Computed values

1. TiNbMo₂ (C2/m, monoclinic), +3% shear deformation between [001] and [010]: DFT-PBE calculated bandgap 0.00 eV
2. Zr₂TiC (P6₃/mmc, hexagonal), under biaxial strain of -1.6% in the (0001) plane: DFT (LDA) calculated bandgap 0.00 eV
3. In₃GaTeSe₃ (P3m1, trigonal), under biaxial strain of -1.2% in the (0001) plane: r²SCAN+D4 calculated bandgap 0.47 eV
4. KScPb2O6 (Amm2), at 4 GPa: LAK (remark: doubtful: so small a gap may close between the k-points) calculated bandgap 0.07 eV
5. ordered KCl₀.₅Br₀.₅ (R3̄m, rhombohedral), under biaxial strain of -0.5% in the (0001) plane: DFT-PBEsol calculated bandgap 4.49 eV
6. PtAu3Bi2Sn2 (P3m1), at 0.5 GPa: PW91 calculated bandgap 0.00 eV
7. CoMnAs2 (Pmn21), at 12 GPa: DFT-PBE calculated bandgap 0.00 eV
8. ordered Ge₀.₂₅Si₀.₇₅ (P3m1, trigonal), under biaxial strain of +1.2% in the (0001) plane: DFT-PBE calculated bandgap 0.20 eV